| compound | system | functional | remark | diffusion barrier for 10 Å of travel starting at the global-minimum site [eV] |
|---|---|---|---|---|
| silver interstitial in hydrogenated SiCN glass, 39 at.% hydrogen | in charge state +1, mean value across supercells | HSE06 on r²SCAN geometries | not checked against measurements; the glass is a bond-switching model | 1.11 |
| interstitial Al atom in low-density a-SiO2 | in charge state 0, mean value across supercells | PBEsol on r²SCAN geometries | not checked against measurements; the glass is a bond-switching model; a saddle is unconfirmed | 1.62 |
| one extra Sc atom in porous carbon-doped silicon oxide (SiCOH) with two methyl groups for each three Si | in charge state +1, mean value across supercells | r²SCAN+rVV10 on r²SCAN geometries | not checked against measurements; the glass is a bond-switching model; a lower path may be missing; a saddle is unconfirmed | 3.03 |
| interstitial Ni atom in a-SiO2 with an OH:Si ratio of 1:6 | in charge state 0, mean value across supercells | PBEsol on r²SCAN geometries | not checked against measurements; the glass is a bond-switching model; a lower path may be missing | 1.85 |
| interstitial W in amorphous SiO2 | in charge state 0, mean value across supercells | r²SCAN | not checked against measurements; a learned potential made the glass; an electronic state is unsure; a lower path may be missing | 2.99 |
| an extra Ca atom in amorphous Si2N2O | charge 0, mean over cells | DD-PBE0 on r²SCAN geometries | not checked against measurements; a learned potential made the glass; the guest binds to a flaw of the glass in some cells; a lower path may be missing; the glass settles at the lowest site, which raises the barrier | 3.66 |
| additional tin atom in an amorphous Si-rich SiN:H matrix with 13 atomic percent hydrogen | in charge state 0, mean value across supercells | r²SCAN | not checked against measurements; the glass is a bond-switching model; a lower path may be missing | 4.78 |
| interstitial Mo in amorphous Zn2SiO4 | in charge state +3, mean value across supercells | HSE06 on r²SCAN geometries | not checked against measurements; a learned potential made the glass | 3.34 |
| an extra Pd atom in hydrogenated amorphous silicon carbonitride (SiCN:H) with 39% H | charge 0, mean over cells | HSE06 on r²SCAN geometries | not checked against measurements; the glass is a bond-switching model | 1.50 |
| densified glassy SiO2 with a single La interstitial | in charge state +1, mean value across supercells | r²SCAN+rVV10 on r²SCAN geometries | not checked against measurements; the glass is a bond-switching model | 3.14 |
| interstitial Zn in amorphous La2Si2O7 | in charge state +2, mean value across supercells | HSE06 on r²SCAN geometries | not checked against measurements; a learned potential made the glass; a lower path may be missing | 2.50 |
| interstitial Ir in amorphous La2Hf2O7 | in charge state 0, mean value across supercells | PBEsol on r²SCAN geometries | not checked against measurements; a learned potential made the glass | 1.73 |
| interstitial Ta in amorphous SiO2 | in charge state 0, mean value across supercells | r²SCAN+rVV10 on r²SCAN geometries | not checked against measurements; a learned potential made the glass; a lower path may be missing | 3.68 |
| an extra Ni atom in amorphous Zn2SiO4 | charge 0, mean over cells | HSE06 on r²SCAN geometries | not checked against measurements; a learned potential made the glass; an electronic state is unsure; charge or spin leaves the guest in some cells | 1.94 |
| interstitial Mo atom in low-density a-SiO2 | in charge state +1, mean value across supercells | r²SCAN+rVV10 on r²SCAN geometries | not checked against measurements; the glass is a bond-switching model | 0.79 |
| interstitial Rh in amorphous GeS2 | in charge state 0, mean value across supercells | r²SCAN+rVV10 on r²SCAN geometries | not checked against measurements; a learned potential made the glass; the guest binds to a flaw of the glass in some cells; a lower path may be missing; the glass settles at the lowest site, which raises the barrier | 2.03 |
| extra Au atom in fluorosilicate glass (SiOF) with 7% F | in charge state 0, mean value across supercells | HSE06 on r²SCAN geometries | not checked against measurements; the glass is a bond-switching model | 0.92 |